Crystal	Space group	Case	Method	Share of the lattice thermal conductivity that is tunnelling between modes at 300 K by the Boltzmann equation in r2SCAN, with one element's mass changed [%]	Share of the heat-carrying phonons' scattering that is by four-phonon collisions at 300 K by the Boltzmann equation in r2SCAN, with one element's mass changed [%]	Free path beyond which half of the heat is carried at 300 K by the Boltzmann equation in r2SCAN, with one element's mass changed [nm]	Lattice thermal conductivity along a at 300 K by the Boltzmann equation in r2SCAN, with one element's mass changed [W/(m K)]	Lattice thermal conductivity along b at 300 K by the Boltzmann equation in r2SCAN, with one element's mass changed [W/(m K)]	Lattice thermal conductivity along c at 300 K by the Boltzmann equation in r2SCAN, with one element's mass changed [W/(m K)]
ZnIn2SnP4	I-42m, No. 121	temperature: 300, mass of: Zn, mass: 40.0	Boltzmann equation in r2SCAN+rVV10, with Zn's mass set to 40	0.14	26.3	488.4	38.38	38.38	38.49
Al2GeSe	I-42d, No. 122	temperature: 300, mass of: Al, mass: 7.0	Boltzmann equation in r2SCAN, with Al's mass set to 7	0.69	7.4	202.5	36.77	36.77	32.22
LiGaGe-type LiBeSb	P63mc	temperature: 300, grain: 20, mass of: Be, mass: 65.4	Boltzmann equation in r2SCAN+rVV10, with Be's mass set to 65.4	1.90	9.0	16.9	5.37	5.37	6.31
metamunirite (NaVO3)	-	temperature: 300, mass of: Na, mass: 7.0	Boltzmann equation in r2SCAN, with Na's mass set to 7	17.63	20.8	4.1	1.72	4.28	1.11